Simulation summary

compound  space group  system  theory  result
Ba3ZrTi2O9  P4mm  +2.25% biaxial strain in the (001) plane  PET-OMAD-S (machine-learned potential)  E_strained − E_unstrained 11.89 meV/atom; mean in-plane stress σ_∥ (positive = tensile) 6.400 GPa
Zn2SeTe  P-4m2, #115  +2% uniaxial strain along [110]  PET-MAD-S 1.6+D3(BJ) (machine-learned potential)  E_strained − E_unstrained 1.387 meV/atom; axial stress under uniaxial loading (tensile positive) 0.933 GPa
tetragonal scheelite BiVO4  -  +1.5% uniaxial strain along [110], other dimensions held  SevenNet-l3i5 (machine-learned potential)  E_strained − E_unstrained 1.824 meV/atom; axial stress under uniaxial loading (tensile positive) 2.916 GPa
HfSnO4  Cmmm  +1.2% uniaxial strain along [100]  DFT (PBEsol)  E_strained − E_unstrained 1.706 meV/atom; axial stress under uniaxial loading (tensile positive) 3.984 GPa